Ni3Sn-type ZrNi3
functional: BEEF-vdW
net magnetic moment: 0.00 μB/atom

CaSnGe6Se8 (space group Immm, #71)
functional: r2SCAN
net magnetic moment: 0.00 μB/atom